First-principles data

Task: estimate the HSE result for Y on Hf's site next to interstitial H in monoclinic HfO2 in P21/c (charge -1, spin 1/2, about C1 symmetry, nucleus: Hf with 7 O at 2.05 to 2.23 Å, 3.34 Å from the atom with the most spin) (remark: this charge is never the stable one).
Answer: net unpaired spin inside the atomic Voronoi polyhedron 0.032 electrons, spin-up minus spin-down s occupation in the atom's PAW sphere 0.001 electrons and d-orbital spin population in the atom's PAW sphere 0.030 electrons